Task: estimate the r2SCAN+rVV10 result for W adatom on free-standing O-doped 1H-MoS2 monolayer (one upper-face S replaced by O) (at the transition state for passing through).
Answer: z (mid-plane of the sheet = 0) -0.66 Å, net Bader charge of W 1.46 e, Hirshfeld moment on W 0.06 μB, total spin moment of the cell 0 μB, d_min(W–O) 1.98 Å and d_min(W–S) 2.28 Å

Q: What does r2SCAN+rVV10 give for one Bi atom on free-standing monolayer 1H-MoSe2 with one Se vacancy in the upper face (at the transition state for passing through) (remark: the saddle is unconfirmed)?
A: The z (mid-plane of the sheet = 0) is -1.72 Å, the net Bader charge of Bi is 0.45 e, the Hirshfeld moment on Bi is 0.03 μB, the total spin moment of the cell is 1 μB, the d_min(Bi–Se) is 2.55 Å and the d_min(Bi–Mo) is 2.77 Å.

Task: estimate the r2SCAN+rVV10 result for Co adatom on freestanding h-BN (monolayer) with a Stone-Wales bond-rotation defect (at its deepest site) (remark: the atom heals the defect).
Answer: z (mid-plane of the sheet = 0) 1.84 Å, net Bader charge of Co 0.12 e, Hirshfeld moment on Co 2.78 μB, total spin moment of the cell 3 μB, d_min(Co–B) 2.32 Å and d_min(Co–N) 2.34 Å

Q: What does r2SCAN+rVV10 give for single Co atom on freestanding 1T-PtSe2 monolayer with one Se vacancy in the top Se layer (where it lands from below) (remark: this method missed its lab check)?
A: The z (mid-plane of the sheet = 0) is -1.20 Å.

Task: estimate the r2SCAN+rVV10 result for one Ag atom on free-standing monolayer 1H-MoSe2 with one Se vacancy in the upper face (at the transition state for passing through).
Answer: z (mid-plane of the sheet = 0) -2.08 Å, net Bader charge of Ag 0.20 e, Hirshfeld moment on Ag 0.01 μB, total spin moment of the cell 1 μB, d_min(Ag–Se) 2.38 Å and d_min(Ag–Mo) 2.77 Å

Task: estimate the r2SCAN+rVV10 result for one W atom on free-standing monolayer 1H-WSe2 with a vacancy of one W and three of its Se neighbours (cut from the upper face) (where it lands from below) (remark: this method missed its lab check).
Answer: z (mid-plane of the sheet = 0) -0.72 Å

Task: estimate the r2SCAN+rVV10 result for one Mo atom on free-standing monolayer 1H-MoS2 with a vacancy of one Mo and three of its S neighbours (cut from the upper face) (where it lands from below) (remark: this method missed its lab check).
Answer: z (mid-plane of the sheet = 0) -0.11 Å

Task: estimate the r2SCAN+rVV10 result for single In atom on free-standing monolayer 1H-MoSe2 with a V_MoSe3 vacancy complex (one Mo and three neighbouring Se, cut from the upper face) (at its deepest site).
Answer: z (mid-plane of the sheet = 0) 0.61 Å, net Bader charge of In 0.56 e, Hirshfeld moment on In 0.04 μB, total spin moment of the cell 1 μB, d_min(In–Se) 2.59 Å and d_min(In–Mo) 2.77 Å

Task: estimate the r2SCAN+rVV10 result for Rh adatom on free-standing O-doped 1H-MoS2 monolayer (one upper-face S replaced by O) (at the transition state for passing through).
Answer: z (mid-plane of the sheet = 0) 0.94 Å, net Bader charge of Rh 0.09 e, Hirshfeld moment on Rh 0.01 μB, total spin moment of the cell 1 μB, d_min(Rh–S) 2.24 Å and d_min(Rh–Mo) 2.44 Å

Task: estimate the r2SCAN+rVV10 result for Ni adatom on free-standing O-doped 1H-MoTe2 monolayer (one upper-face Te replaced by O) (where it lands from above) (remark: this method missed its lab check).
Answer: z (mid-plane of the sheet = 0) 0.77 Å

Q: What does r2SCAN+rVV10 give for single Pd atom on free-standing monolayer 1H-MoS2 with a V_MoS3 vacancy complex (one Mo and three neighbouring S, cut from the upper face) (where it lands from above) (remark: this method missed its lab check)?
A: The z (mid-plane of the sheet = 0) is -0.34 Å.

Q: What does r2SCAN+rVV10 give for Ti adatom on freestanding h-BN (monolayer) with a Stone-Wales bond-rotation defect (at its deepest site) (remark: the atom heals the defect)?
A: The z (mid-plane of the sheet = 0) is -2.05 Å, the net Bader charge of Ti is 0.37 e, the Hirshfeld moment on Ti is 3.23 μB, the total spin moment of the cell is 4 μB, the d_min(Ti–N) is 2.49 Å and the d_min(Ti–B) is 2.51 Å.

Task: estimate the r2SCAN+rVV10 result for isolated Li atom on free-standing monolayer octahedral (1T) PtSe2 with one Pt site vacant (at the transition state for passing through).
Answer: z (mid-plane of the sheet = 0) 0.02 Å, net Bader charge of Li 0.85 e, Hirshfeld moment on Li 0.01 μB, total spin moment of the cell 1 μB, d_min(Li–Se) 2.21 Å and d_min(Li–Pt) 2.35 Å

Task: estimate the r2SCAN+rVV10 result for Na single atom + 21.8° 5/7 tilt GB (B-B bonds) in free-standing h-BN monolayer (where it lands from above) (remark: this method missed its lab check).
Answer: z (mid-plane of the sheet = 0) 2.45 Å

Q: What does r2SCAN+rVV10 give for single Ti atom on free-standing monolayer 1H-MoSe2 with a V_MoSe3 vacancy complex (one Mo and three neighbouring Se, cut from the upper face) (at the transition state for passing through)?
A: The z (mid-plane of the sheet = 0) is -0.12 Å, the net Bader charge of Ti is 1.35 e, the Hirshfeld moment on Ti is 0.12 μB, the total spin moment of the cell is 2 μB, the d_min(Ti–Se) is 2.52 Å and the d_min(Ti–Mo) is 2.58 Å.

Q: What does r2SCAN+rVV10 give for one He atom on free-standing monolayer h-BN with a ten-atom hole (two fused rings) whose 8 rim atoms each carry one H (the relaxed defect's two sides differ, and one is called the upper, at the transition state for passing through)?
A: The height above the sheet's mid-plane is -0.01 Å, the lateral offset from the center of the defect is 0.28 Å, the net Bader charge of helium is -0.01 e, the minimum He(guest)–H(sheet) distance is 2.15 Å, the hole enlargement (displacement away from the guest in the sheet plane, averaged over the nearest atoms) is 0.03 Å and the maximum displacement magnitude u_max among sheet atoms is 0.49 Å.

Task: estimate the r2SCAN+rVV10 result for one Hf atom on free-standing monolayer h-BN with a single N vacancy (where it lands from above) (remark: this method missed its lab check).
Answer: z (mid-plane of the sheet = 0) 1.93 Å

Task: estimate the r2SCAN+rVV10 result for one Ru atom adsorbed on a freestanding 1H-MoS2 monolayer bearing one upper-surface V_S, at 4% biaxial tension (where it lands from above) (remark: this method missed its lab check).
Answer: z (mid-plane of the sheet = 0) 1.77 Å

Q: What does r2SCAN+rVV10 give for single Ga atom on free-standing monolayer 1H-MoS2 with a V_MoS3 vacancy complex (one Mo and three neighbouring S, cut from the upper face) (at its deepest site)?
A: The z (mid-plane of the sheet = 0) is 0.00 Å, the net Bader charge of Ga is 0.73 e, the Hirshfeld moment on Ga is 0.04 μB, the total spin moment of the cell is 1 μB, the d_min(Ga–S) is 2.30 Å and the d_min(Ga–Mo) is 2.65 Å.

Task: estimate the r2SCAN+rVV10 result for one Nb atom on free-standing monolayer 1T-HfSe2 with one Se vacancy in the upper face (where it lands from below) (remark: this method missed its lab check).
Answer: z (mid-plane of the sheet = 0) -2.04 Å

Q: What does r2SCAN+rVV10 give for single W adatom on a free-standing h-BN monolayer containing a single N vacancy (where it lands from below) (remark: this method missed its lab check)?
A: The z (mid-plane of the sheet = 0) is -1.74 Å.

Task: estimate the r2SCAN+rVV10 result for one Mg atom on a free-standing InSe monolayer missing one Se atom from its upper face (at the transition state for passing through).
Answer: z (mid-plane of the sheet = 0) -0.42 Å, net Bader charge of Mg 1.57 e, Hirshfeld moment on Mg 0.00 μB, total spin moment of the cell 0 μB, d_min(Mg–Se) 2.69 Å and d_min(Mg–In) 2.70 Å

Task: estimate the r2SCAN+rVV10 result for single Mg atom on freestanding 1T-ZrS2 monolayer with one S vacancy in the top S layer (where it lands from below) (remark: this method missed its lab check).
Answer: z (mid-plane of the sheet = 0) -2.47 Å

Q: What does r2SCAN+rVV10 give for Au adatom on freestanding h-BN (monolayer) with a Stone-Wales bond-rotation defect (where it lands from below) (remark: this method missed its lab check; the atom heals the defect)?
A: The z (mid-plane of the sheet = 0) is -2.35 Å.